DFT results

r2SCAN+rVV10 run on monoclinic AgCrP2S6 (#13) finished: electrons per atom (filled shells, Ag 4d) = 9.9, band centre from the valence band top (filled shells, Ag 4d) = -2.70 eV, electrons per atom (filled shells, Cr 3d) = 4.7, band centre from the valence band top (filled shells, Cr 3d) = -2.47 eV, electrons per atom (filled shells, P 3p) = 2.9, electrons per atom (filled shells, S 3p) = 4.5
r2SCAN+U run on monoclinic Pr2NiZrO6 (#14) finished: elastic constant (C11) = 266 GPa, elastic constant (C12) = 132 GPa, elastic constant (C13) = 115 GPa, elastic constant (C22) = 240 GPa, elastic constant (C23) = 121 GPa, elastic constant (C33) = 244 GPa
r2SCAN+rVV10 run on monoclinic Cs4HClF2 (#10) finished: hole mass (along b) = 5.3 m_e, hole mass (at 2° from c) = 14 m_e, hole mass (at 2° from the normal to the bc plane) = 28 m_e
DFT (r2SCAN) run on orthorhombic LaOF (#62) finished: electron density of states mass = 10 m_e, effective density of conduction states at 300 K = 8e+20 per cm³, distance to the next conduction band = 0.00 eV, hole mass = 3.7 m_e, hole density of states mass = 14 m_e, effective density of valence states at 300 K = 1.3e+21 per cm³
r2SCAN+rVV10 run on monoclinic CuSn2As3 (#9) finished: bulk modulus = 66 GPa
hybrid DFT (HSE06) run on tetragonal TbAgTe2 (#113) (remark: 4f levels left out) finished: computed least direct gap = 1.47 eV, computed band gap with spin-orbit coupling = 1.35 eV, computed least direct gap with spin-orbit coupling = 1.39 eV
r2SCAN+U+rVV10 run on monoclinic TlCaTiCl6 (#15) finished: nearest neighbours (Ti–Cl) = 2.43 Å, nearest neighbours (Ca–Cl) = 2.71 Å, nearest neighbours (Tl–Cl) = 3.14 Å
DFT (r2SCAN) run on hexagonal Mg14MnAl (#187) finished: volume = 21.5 Å³ per atom
GW (G₀W₀@r2SCAN) run on orthorhombic Ca5Se4S (#71) finished: computed band gap = 4.03 eV
DFT (r2SCAN) run on Ti3TaRh4 (Pmma) finished: absorption of a small sphere in water (400 to 700 nm) = 12 μm²/μm³, absorption of a small sphere in water (700 to 1350 nm) = 4.9 μm²/μm³
DFT (r2SCAN) run on tetragonal ScMg6Ag (#123) finished: plasma frequency = 4.82 eV, rms Fermi velocity = 6.81 ×10⁵ m/s, resistivity times mean free path = 15.4 ×10⁻¹⁶ Ω m², lowest plasma frequency = 4.08 eV, highest plasma frequency = 5.15 eV, resistivity times mean free path along best axis = 13.8 ×10⁻¹⁶ Ω m²
DFT (r2SCAN) run on orthorhombic SrSi2O5 (#64) finished: hole mass (along a) = 0.81 m_e, hole mass (along b) = 6.9 m_e, hole mass (along c) = 28 m_e
r2SCAN shifted to the HSE06 gap run on KBaRhO3 (C2/m) finished: refractive index at 589 nm (along c) = 1.99, refractive index at 589 nm (along b) = 2.44, refractive index at 589 nm (perpendicular to the bc plane) = 2.53
r2SCAN+rVV10 run on orthorhombic Rb5OIBr2 (#71) finished: elastic constant (C11) = 34.6 GPa, elastic constant (C12) = 6.6 GPa, elastic constant (C13) = 7.3 GPa, elastic constant (C22) = 21.4 GPa, elastic constant (C23) = 11.6 GPa, elastic constant (C33) = 35.4 GPa
r2SCAN+U run on orthorhombic CeEuAl3O7 (#35) finished: site moments (Ce) = 0.98 μB, site moments (Eu) = 6.73 μB
r2SCAN+rVV10 run on TlLaCl4 (Pnma) finished: mean Bader charge (Tl) = 0.76 e, mean Bader charge (La) = 2.14 e, mean Bader charge (Cl) = -0.72 e
DFT (r2SCAN) run on monoclinic Mg6SeS5 (#12) finished: electron density of states mass = 0.75 m_e, effective density of conduction states at 300 K = 1.6e+19 per cm³, distance to the next conduction band = 1.36 eV, hole mass = 1.0 m_e, hole density of states mass = 2.6 m_e, effective density of valence states at 300 K = 1.1e+20 per cm³
DFT (r2SCAN) run on Hf2ON2 (P2/c) finished: cohesive energy with spin-orbit coupling = 7.26 eV/atom
r2SCAN+rVV10 run on tetragonal RbNdSe4 (#125) (remark: 4f levels left out) finished: computed band gap = 0.84 eV
r2SCAN+rVV10 run on triclinic C17H17BrClNO3 (#2) finished: electron density of states mass = 2.7 m_e, effective density of conduction states at 300 K = 1.1e+20 per cm³, distance to the next conduction band = 0.25 eV, hole mass = 30 m_e, hole density of states mass = 12 m_e, effective density of valence states at 300 K = 1e+21 per cm³
r2SCAN+U run on rhombohedral Li3Fe2(PO4)3 (#148) finished: field gradient Vzz (Li) = -0.173 ×10²¹ V/m², field gradient's asymmetry (Li) = 0.84, quadrupole coupling size (Li) = 0.167 MHz, highest NQR line (Li) = 0.093 MHz, field gradient Vzz (P) = 1.89 ×10²¹ V/m², field gradient's asymmetry (P) = 0.91
r2SCAN+rVV10 shifted to the HSE06 gap run on triclinic C26H34Ag2N10O6 (#2) finished: refractive index at long wavelengths = 1.76, electronic permittivity = 3.10, refractive index at 589 nm = 1.80, birefringence at long wavelengths = 0.319, birefringence at 589 nm = 0.357, Abbe number = 25
DFT (r2SCAN) run on TaVAl2 (I4/mmm) (remark: elastically unstable) finished: elastic constant (C11) = 190 GPa, elastic constant (C12) = 195 GPa, elastic constant (C13) = 105 GPa, elastic constant (C33) = 258 GPa, elastic constant (C44) = 124 GPa, elastic constant (C66) = 162 GPa
DFT (r2SCAN) run on triclinic GaPOSe3 (#1) finished: elastic constant (C45) = 2.7 GPa, elastic constant (C46) = 2.6 GPa, elastic constant (C56) = -2.3 GPa
r2SCAN+rVV10 run on monoclinic MgSn2Bi (#11) finished: mean Bader charge (Mg) = 1.48 e, mean Bader charge (Sn) = -0.10 e, mean Bader charge (Bi) = -1.28 e
DFT (r2SCAN) run on trigonal MgNi2In2 (#164) finished: permittivity at 633 nm (ε1) = 3.0, permittivity at 633 nm (ε2) = 9.5
DFT (r2SCAN) run on tetragonal Ti2Ni9Ge (#123) finished: shear modulus = 106 GPa, Young's modulus = 272 GPa, Poisson ratio = 0.29, density = 8.56 g/cm³, hydrostatic bulk modulus = 214 GPa, universal anisotropy index = 0.49
DFT (r2SCAN) run on tetragonal Ti8CuAg3 (#123) finished: states at the Fermi level per eV per atom of its element (Ti 3d) = 0.58, states at the Fermi level per eV per atom of its element (Cu 3d) = 0.072, states at the Fermi level per eV per atom of its element (Ag 4d) = 0.039
DFT (r2SCAN) run on Sr2LaRuO6 (P21/c) finished: field gradient Vzz (Sr) = -5.05 ×10²¹ V/m², field gradient's asymmetry (Sr) = 0.26, quadrupole coupling size (Sr) = 37.2 MHz, highest NQR line (Sr) = 6.17 MHz, field gradient Vzz (La) = 3.45 ×10²¹ V/m², field gradient's asymmetry (La) = 0.34
DFT (r2SCAN) run on tetragonal TiFeRhPt (#119) finished: colour CIELAB (L*) = 82, colour CIELAB (a*) = -1, colour CIELAB (b*) = 4, colour CIELAB (C*) = 4
DFT (r2SCAN) run on orthorhombic Mg2PtZn (#59) finished: mean Bader charge (Mg) = 1.58 e, mean Bader charge (Pt) = -2.66 e, mean Bader charge (Zn) = -0.49 e
DFT (r2SCAN) run on monoclinic Ba3Al2Si4 (#12) finished: bulk modulus = 54 GPa